Simulation summary

DFT (r2SCAN) gives MnNi2Al5 intermetallic (space group I4/mmm) a width of hyperbolic range of 0.00 eV and a mean interband ε2 from 800 to 2500 nm of 29.